Simulation summary

## the gas-phase reaction ZrCp2(NH2)2 → ZrCp2(NH2) + NH2
PBE0-D3(BJ) results
remark: not checked against measurements
reaction enthalpy for bond cleavage at 298 K: 321.7 kJ/mol
ΔS of reaction at T = 298 K and p = 1 bar: 159 J/(mol K)

## gas-phase reaction GaMe2(GeH3) → GaMe2 + GeH3
ωB97M(2)//PBE0-D3(BJ) results
remark: not checked against measurements
reaction enthalpy for bond cleavage at 298 K: 284.0 kJ/mol

## gas-phase reaction RhCp(C4H6) → RhCp + butadiene, C4H6: butadiene
r2SCAN-D4//PBE0-D3(BJ) results
remark: not checked against measurements
reaction enthalpy for bond cleavage at 298 K: 346.4 kJ/mol

## gas-phase reaction AuCl(PMe3) → AuCl + PMe3
ωB97M(2)//PBE0-D3(BJ) results
remark: this method missed its lab check
reaction enthalpy for bond cleavage at 298 K: 298.4 kJ/mol

## gas-phase reaction SiMe3(nPr) → SiMe3 + nPr
PBE0-D3(BJ) results
reaction enthalpy for bond cleavage at 298 K: 353.6 kJ/mol
ΔS of reaction at T = 298 K and p = 1 bar: 191 J/(mol K)

## the gas-phase reaction InF3(CO) → InF3 + CO
ωB97M-V//PBE0-D3(BJ) results
remark: this method missed its lab check
reaction enthalpy for bond cleavage at 298 K: 44.0 kJ/mol
Gibbs free energy of reaction at 298 K and 1 bar: 8 kJ/mol
Gibbs free energy of reaction at 500 K and 1 bar: -18 kJ/mol
Gibbs free energy of reaction at 700 K and 1 bar: -44 kJ/mol

## gas-phase reaction SnF2Cl2 → SnFCl2 + F
ωB97M-V//PBE0-D3(BJ) results
reaction enthalpy for bond cleavage at 298 K: 449.5 kJ/mol
Gibbs free energy of reaction at 298 K and 1 bar: 406 kJ/mol
Gibbs free energy of reaction at 500 K and 1 bar: 376 kJ/mol
Gibbs free energy of reaction at 700 K and 1 bar: 346 kJ/mol

## gas-phase reaction P(OtBu)3 → P(OtBu)2 + OtBu
ωB97M(2)//PBE0-D3(BJ) results
remark: not checked against measurements
reaction enthalpy for bond cleavage at 298 K: 386.0 kJ/mol

## gas-phase reaction Hf(NHMe)(OMe)3 → Hf(OMe)3 + NHMe
ωB97M(2)//PBE0-D3(BJ) results
remark: not checked against measurements
reaction enthalpy for bond cleavage at 298 K: 396.9 kJ/mol

## the gas-phase reaction Sb(SH)3 → Sb(SH)2 + SH
PBE0-D3(BJ) results
remark: not checked against measurements
reaction enthalpy for bond cleavage at 298 K: 251.0 kJ/mol
ΔS of reaction at T = 298 K and p = 1 bar: 148 J/(mol K)

## gas-phase reaction ReCp(CO)2(CNMe) → ReCp(CO)(CNMe) + CO, CNMe: methyl isocyanide
ωB97M-V//PBE0-D3(BJ) results
remark: not checked against measurements; a ground state's spin is unsure
reaction enthalpy for bond cleavage at 298 K: 283.5 kJ/mol
Gibbs free energy of reaction at 298 K and 1 bar: 238 kJ/mol
Gibbs free energy of reaction at 500 K and 1 bar: 206 kJ/mol
Gibbs free energy of reaction at 700 K and 1 bar: 174 kJ/mol

## gas-phase reaction Lu(NEt2)3 → Lu(NEt2)2 + NEt2
ωB97M-V//PBE0-D3(BJ) results
remark: not checked against measurements
reaction enthalpy for bond cleavage at 298 K: 362.8 kJ/mol
Gibbs free energy of reaction at 298 K and 1 bar: 302 kJ/mol
Gibbs free energy of reaction at 500 K and 1 bar: 259 kJ/mol
Gibbs free energy of reaction at 700 K and 1 bar: 216 kJ/mol

## gas-phase reaction BCl3(AsH3) → BCl3 + AsH3
PBE0-D3(BJ) results
remark: this method missed its lab check
reaction enthalpy for bond cleavage at 298 K: 5.9 kJ/mol
ΔS of reaction at T = 298 K and p = 1 bar: 142 J/(mol K)

## the gas-phase reaction CuCp(NH3) → CuCp + NH3
ωB97M(2)//PBE0-D3(BJ) results
remark: this method missed its lab check
reaction enthalpy for bond cleavage at 298 K: 159.6 kJ/mol

## the gas-phase reaction GeCl3(OEt) → GeCl2(OEt) + Cl
ωB97M-V//PBE0-D3(BJ) results
reaction enthalpy for bond cleavage at 298 K: 377.5 kJ/mol
Gibbs free energy of reaction at 298 K and 1 bar: 334 kJ/mol
Gibbs free energy of reaction at 500 K and 1 bar: 304 kJ/mol
Gibbs free energy of reaction at 700 K and 1 bar: 274 kJ/mol

## gas-phase reaction MoCl2(OH)3 → MoCl2(OH)2 + OH
ωB97M(2)//PBE0-D3(BJ) results
remark: not checked against measurements
reaction enthalpy for bond cleavage at 298 K: 302.7 kJ/mol

## gas-phase reaction TaCl4(NMe2) → TaCl4 + NMe2
CCSD(T)//PBE0-D3(BJ) results
remark: not checked against measurements
reaction enthalpy for bond cleavage at 298 K: 317.3 kJ/mol

## the gas-phase reaction Zr(iPr)(OMe)3 → Zr(OMe)3 + iPr
ωB97M(2)//PBE0-D3(BJ) results
remark: not checked against measurements
reaction enthalpy for bond cleavage at 298 K: 259.2 kJ/mol

## gas-phase reaction SnMe3(OSiH3) → SnMe2(OSiH3) + Me
PBE0-D3(BJ) results
reaction enthalpy for bond cleavage at 298 K: 282.4 kJ/mol
ΔS of reaction at T = 298 K and p = 1 bar: 153 J/(mol K)

## gas-phase reaction InMe2(OiPr) → InMe2 + OiPr
PBE0-D3(BJ) results
remark: not checked against measurements
reaction enthalpy for bond cleavage at 298 K: 319.8 kJ/mol
ΔS of reaction at T = 298 K and p = 1 bar: 176 J/(mol K)

## gas-phase reaction GaF2 → GaF + F
CCSD(T)//PBE0-D3(BJ) results
remark: not checked against measurements
reaction enthalpy for bond cleavage at 298 K: 270.5 kJ/mol

## gas-phase reaction MoO2(Me-amd)2 → MoO(Me-amd)2 + O, Me-amd: N,N'-dimethylacetamidinato
ωB97M-V//PBE0-D3(BJ) results
remark: not checked against measurements; unsure, as CCSD(T) disagrees
reaction enthalpy for bond cleavage at 298 K: 466.7 kJ/mol
Gibbs free energy of reaction at 298 K and 1 bar: 428 kJ/mol
Gibbs free energy of reaction at 500 K and 1 bar: 401 kJ/mol
Gibbs free energy of reaction at 700 K and 1 bar: 374 kJ/mol

## gas-phase reaction Sb(NH2)3 → Sb(NH2)2 + NH2
CCSD(T)//PBE0-D3(BJ) results
remark: not checked against measurements
reaction enthalpy for bond cleavage at 298 K: 287.8 kJ/mol

## gas-phase reaction Zr(CH2tBu)(NMe2)3 → Zr(NMe2)3 + CH2tBu
ωB97M(2)//PBE0-D3(BJ) results
remark: not checked against measurements
reaction enthalpy for bond cleavage at 298 K: 298.4 kJ/mol